First-principles data

compound; symmetry; system; functional; remark; result
Ga2NiCo; P4/mmm, no. 123; P4/mmm order with 11% unlike pairs; vdW-DF; -; magnetic moment 0.03 μ_B/atom
EuNiGa6; P4/mmm; -; LDA (VWN); -; "density of states within about 0.2 eV of the Fermi energy 0.385 states/eV per atom; highest spin magnetic moment among all atomic sites 6.663 μB"
Sn3Au3AgIn2; P3m1, no. 156; -; LDA; doubtful; density of states within about 0.2 eV of the Fermi energy 0.307 states/eV per atom
V2Ta2NiCo6; P3m1, no. 156; -; r²SCAN+rVV10; -; volume 12.2 Å3/atom
Pb3MgS4; C2/m, no. 12; +1% biaxial strain in the (001) plane; HSE06; -; volume 24.8 Å3/atom
SnGe2SeTe2; P-3m1, no. 164; +3% biaxial strain in the (11-20) plane, other dimensions held; HSE06; -; theoretical minimum direct band gap 0.351 eV
HfPbSiO5; C2/c, no. 15; +0.75% biaxial strain in the (100) plane; MACE-MPA-0 (machine-learned potential); -; "ΔE vs. the undeformed cell 1.407 meV atom⁻¹; mean in-plane stress (negative in compression) 2.102 GPa"
VCsSb; P4/nmm, no. 129; -; PBEsol+SOC; -; "density of states within about 0.2 eV of the Fermi energy 1.107 states/eV per atom; highest spin magnetic moment among all atomic sites 0.665 μB; magnitude of the largest atomic orbital magnetic moment 0.014 μB"
Y2SeO6; I-42m; -3% biaxial strain in the (110) plane, other dimensions held; GLLB-SC; doubtful; reciprocal of the direction-averaged inverse hole effective mass 1.872 m_e
AlNb3N2; P6_3/mmc, no. 194; -; SevenNet-l3i5 (machine-learned potential); -; "elastic stiffness constant C44 97.09 GPa; Poisson's ratio νH in the Hill approximation 0.331; isotropic aggregate VP 6.132 km s⁻¹; shear sound speed (polycrystalline) 3.080 km s⁻¹; θD from elastic constants 435.4 K"
CdFe5; Cmmm, no. 65; -; HSE06; -; theoretical band gap Eg 0.00 eV
AlCuSSe; Pc, no. 7; P1 order with 50% unlike pairs; SevenNet-l3i5+D3(BJ) (machine-learned potential); -; formation energy from the elements -0.73 eV per atom